crystal & space group & method & remark & enthalpy of formation [eV per atom] & measured \\
\hline
Al2 Se5 & I4/m & SevenNet-0 (machine-learned potential) & - & -0.6 & - \\
Pd1 Pt3 Si2 & Cm & vdW-DF-cx & - & -0.6 & - \\
In1 Li1 O4 Zn2 & I$\bar{4}$2m & r2SCAN meta-GGA & - & -1.7 & - \\
Ag2 Cu2 Ti3 Zr1 & I4mm & r2SCAN meta-GGA & - & -0.1 & - \\
Al1 O3 P1 Sr3 & P6$_{3}$/mmc & optB86b-vdW & doubtful: it includes the strain energy of another functional's geometry & -2.4 & - \\
Ba1 O8 Sb2 Sn1 & P$\bar{3}$m1 & r2SCAN meta-GGA & - & -1.7 & - \\
Cu4 In1 Sc1 & F$\bar{4}$3m & WC & - & -0.3 & - \\
Al4 Mo1 Pt2 W1 & Pmmm & AM05 & - & -0.4 & - \\
Ag2 Cu1 Pd3 & P$\bar{3}$m1 & RPA@r²SCAN & - & 0.0 & - \\
P1 Ta1 Ti1 & Pmmn & HSE06 hybrid DFT & doubtful: it includes the strain energy of another functional's geometry & -0.9 & - \\
Pt2 S2 Se1 Te1 & P3m1 & r2SCAN meta-GGA & doubtful: it includes the strain energy of another functional's geometry & -0.4 & - \\
Hf1 Mg2 O6 Ti1 & R3 & MS0 & - & -3.3 & - \\
Sn1 V1 & I4/mmm & vdW-DF3-opt2 & - & 0.0 & - \\
KNaSr2Br6 & R3 & r2SCAN meta-GGA & - & -2.3 & - \\
HgCd2STe2 & C2 & GGA-PBEsol & - & -0.3 & - \\
C2 Ga1 Ge1 Zr4 & P$\bar{6}$m2 & HSE06 hybrid DFT & - & -0.9 & - \\
As1 Ca1 Cu1 N1 & P4/nmm & DFT-LDA & - & -0.7 & - \\
Sc2 Se1 Te1 & R3m & r2SCAN meta-GGA & - & -1.5 & - \\
Cd4Se2STe & Pm & TM & - & -0.5 & - \\
As1 Be1 Li1 & P6$_{3}$mc & GGA-PBEsol & - & -0.5 & - \\
NbTa2Ru3 & Cmmm & GGA-PBEsol & - & -0.2 & - \\
LiIrS2 & R-3m & RPA@r²SCAN & - & -0.9 & - \\
Ca1 Zn2 & Imma & OFR2 & doubtful: it includes the strain energy of another functional's geometry & -0.3 & formation enthalpy = -22.5 kcal/mol (298 K) \\
Br6 Cs1 V1 & C2/m & GGA-PBEsol & - & -1.1 & - \\